Calculated properties

1. HfSnS4 in C2/c: r2SCAN+rVV10 (remark: doubtful: it includes the strain energy of another functional's geometry) formation energy from the elements -1.2 eV per atom
2. BaS3(100) in Aea2, thickness t = 3.4 Å: LDA electron affinity 3.4 eV
3. Al2B2PAs3 in P1: r²SCAN unit-cell parameter a 3.630 Å, b lattice parameter 6.430 Å, c 6.925 Å, crystal density 3.929 g cm⁻³, average distance from each atom to its closest neighbor 2.163 Å, average distance from As to its 4 nearest neighbors 2.274 Å
4. rhombohedral double perovskite Ba2BiTaO6, substitutional Sn impurity at the Ta site (Sn_Ta), 1/4 substitution: GGA-PBEsol (remark: doubtful) substitution energy E_sub 5.7 eV